At the transition-state theory on RPBE with rev-vdW-DF2's prefactor level, Y_1 on clean RuAl(110) (remark: the same calculation in r2SCAN+rVV10 missed its lab check on barriers) shows a surface-diffusion hop rate per path, second-lowest-barrier direction, 25 °C of 2.5 s⁻¹, a surface-diffusion hop rate per path, second-lowest-barrier direction, 100 °C of 620 s⁻¹, a surface-diffusion hop rate per path, second-lowest-barrier direction, 250 °C of 330000 s⁻¹ and a surface-diffusion hop rate per path, second-lowest-barrier direction, 400 °C of 1.1e+07 s⁻¹.
At the RPBE//rev-vdW-DF2 level, CH3CHOH on the cymene-covered Ru(0001) surface (0.6 cymene nm⁻²) (1.59 nm² cell, cymene: p-cymene) (remark: the same calculation in rev-vdW-DF2 missed its lab check on clean surfaces) shows a formation energy taking CH4(g), H2O(g) and H2(g) as reference states of 2.59 eV.
According to RPBE on r²SCAN geometries, Mo on V's site in VN [P-6m2] (remark: not checked against measurements) has a Mo impurity formation energy, referenced to bulk Mo and bulk V of 1.14 eV.
At the HSE06 level, the Ca(Ga)–Hf(Ga) complex in β-gallium oxide [C2/m] (charge +1, spin 1/2, on the Ga site with 6 O at a mean 2.00 Å and the Ga site with 6 O at a mean 2.00 Å, about C1 symmetry, nucleus: Ga with 6 O at 1.93 to 2.07 Å, 2.07 Å from the atom with the most spin) (remark: the isotropic part lacks core polarization) shows a Fermi contact term for ⁶⁹Ga of -43.9 MHz and a b(⁶⁹Ga) (axial hf term, A∥ = a + 2b) of -0.61 MHz.
At the RPBE on rescaled PBEsol geometries level, the ledge along [001] on the (110)-oriented surface of cubic iridium (Ir) [Fm-3m] (1 ML high, unreconstructed) (remark: not checked against measurements; not converged with the slab's thickness or the k-mesh; not resolved from the numerical error) shows an A in the step energy per length β(w) = β_0 + A/w² (w = terrace width) of 364 meV Å.
At the optB88-vdW//rev-vdW-DF2 level, CF3C(O)CC(CF3)O on the θ-CuAl2(101) surface terminated by Al and Cu (remark: the same calculation in rev-vdW-DF2 missed its lab check) shows a formation energy ΔE_f with respect to gaseous H2O, CH4, HF and H2 of 7.66 eV.
According to DD-PBE0 on HSE06 geometries, the C(O)–Si(Zr) complex in monoclinic zirconia (charge +1, spin 1/2, on the O site with 4 Zr at a mean 2.21 Å, about C1 symmetry, nucleus: O with 3 Zr at 2.06 to 2.18 Å, 2.86 Å from the atom with the most spin) (remark: this charge is never the stable one) has a ¹⁷O A_iso of -6.46 MHz, a ¹⁷O anisotropic hfi parameter (A∥ − a)/2 of -1.54 MHz, an oxygen-17 quadrupole coupling constant (QCC) of 1.00 MHz and a N↑ − N↓ in the atom's Voronoi cell of 0.011 electrons.
At the r²SCAN + transition-state theory with a kT/h prefactor level, an O vacancy near the interface of HfO2/SiO2 on Si(110) (0.4 Å into the amorphous SiO2 from interface 3, the second interface of SiO2 with HfO2, total charge 0, reaction: Si-Si + H2 → Si-H + H-Si) (remark: one path at one site in one model; not checked against measurements) shows a log10 k_−1 (k_−1 in s⁻¹, reverse step, ZPE-corrected) at 125 °C of -16.0 and a log10 k_−1 (k_−1 in s⁻¹, reverse step, ZPE-corrected) at 400 °C of -4.0.
At the PBE0-D3(BJ)/SMD//B3LYP-D4 level, the aqueous cleavage of the Si-N bond of Si(SiH3)3-NHSiH3 (a cluster model of silicon-rich nitride) by water (helped by H3PO4) (3 additional explicit water molecules, 1 M etchant, direct pathway without adduct formation) (remark: this method missed its lab check) shows a ΔG(separated reactants → reactant complex) at 25 °C of 28.5 kJ/mol, a G(TS) − G(separated reactants) at 25 °C for forming Si-O, breaking Si-N and transferring H of 44.8 kJ/mol and a Gibbs energy ΔG of the post-reactive complex relative to the reactants at infinite separation (25 °C) of -17.1 kJ/mol.
At the HSE06 ΔSCF on r²SCAN+rVV10 geometries level, a C atom (in C2H6N; bonded to 3 H and N; one of 4 alike) of the adsorbed product of the step Hf(NMe2)3* → Hf(NMe2)2* + NMe2* (earlier: Hf(NMe2)4 dissociates at its bond to NMe2) on clean m-HfO2(-111) (0.76 nm⁻² coverage) (remark: its lab check passed, but had no case like this; the product may have lower forms) shows a binding energy E_b of the carbon 1s level with respect to the vacuum level of the surface without adsorbates (calibrated to one measured line) of 290.17 eV.
At the r2SCAN level, the point defect Cu(Sn) in rutile tin dioxide [P42/mnm] (charge state -1, 2 unpaired electrons) shows an on-site force constant of Cu along the softest direction of 12.8 eV/Å², a middle eigenvalue of the on-site force-constant matrix of Cu of 13.1 eV/Å² and a Cu self-force constant along the stiffest principal axis of 18.7 eV/Å².
At the HSE06-D3(BJ) on r²SCAN+rVV10 geometries level, one Si atom on a free-standing h-BN sheet, one layer thick, with a 21.8° tilt boundary of pentagonal and heptagonal rings containing B–B bonds (the two faces of the relaxed defect are inequivalent, one labelled upper) (remark: r2SCAN+rVV10 missed the one such barrier measured; bonds of the sheet break open; partly strain, at r2SCAN+rVV10's lattice constant) shows an energy of the membrane-crossing transition state relative to the separated atom and sheet of 0.85 eV and a penetration TS energy referenced to an adatom on the defect-free sheet of 1.63 eV.